HISS predicts that oxygen interstitial (O_i) in a-In-Ga-Zn-O with In:Ga:Zn = 2:1:1 (at a site where it rests at charge 0 as a peroxide ion, with O bonded to Ga at 1.87 Å, In at 2.22 Å, and O bonded to Zn at 2.12 Å, In at 2.13 Å, In at 2.50 Å) (remark: a learned potential made the glass; not checked against measurements, and a related check on crystals missed; a single hole may be bound too weakly; one site in one model; includes a lasting rearrangement of the glass) has a transition level below conduction band (0/-1) of 1.15 eV, a transition level below conduction band (-1/-2) of 1.80 eV, a transition level above valence band (0/-1) of 2.23 eV and a transition level above valence band (-1/-2) of 1.58 eV. transition-state theory on r²SCAN+rVV10 (no better than guessing on published processes) predicts that the initial uptake of bis(ethylcyclopentadienyl)ruthenium after the inhibitor bis(dimethylamino)dimethylsilane (100 Pa; a layer with a one-molecule gap in each cell wherever it stays, which leaves SiOCH with none) on amorphous WO3 with 4.1 OH per nm² (a model of tungsten's native oxide) versus methylated amorphous SiO2 (a model of SiOCH), with 2.8 Si-CH3 and 1.4 OH per nm² (10 Pa precursor partial pressure) (remark: this method missed its lab check on sticking probabilities; first steps on ideal surfaces, not a film's selectivity; one patch of a glass that a learned potential made; the limits are for a further step that takes 1 s or no time; the slab may have a lower form; this approach missed its lab check on selectivity; uptake on SiOCH may be too high; uptake on oxidised W is rough) has a lower limit of log10 of the uptake rate on oxidised W over that on SiOCH (150 °C) of 3.3 and a upper limit of log10 of the uptake rate on oxidised W over that on SiOCH (150 °C) of 7.3.